Relaxed structures from a DFT study of the gas-phase silylation HfF4 + Si2Cl6 → Hf(SiCl3)F3 + SiCl3F

They can include metastable forms and fragments. Learned potentials proposed many of the starting structures.

A free molecule (3 Cl, 3 F, 1 Hf and 1 Si atoms, singlet), relaxed in ωB97X-D3(BJ):
8
pbc="F F F"
Hf -0.899 0.855 0.367
Cl 0.433 0.095 -1.855
Si 0.962 -1.021 -0.043
Cl 0.623 -2.976 -0.5
Cl 2.975 -0.788 0.157
F -2.547 0.463 -0.492
F -1.306 0.747 2.219
F -0.242 2.624 0.146

The products' complex (6 Cl, 4 F, 1 Hf and 2 Si atoms, singlet), relaxed in ωB97X-D3(BJ):
13
pbc="F F F"
Hf -0.136 1.651 -0.451
F -1.825 1.736 -1.348
F -0.975 -0.573 -0.017
F -0.543 1.722 1.416
F 0.734 3.298 -0.782
Cl 0.77 0.374 -2.611
Si 1.995 0.014 -0.8
Cl 1.978 -2.031 -0.618
Cl 3.894 0.505 -1.361
Si -1.365 -1.436 1.302
Cl -3.047 -0.641 2.025
Cl -1.638 -3.31 0.657
Cl 0.157 -1.308 2.588
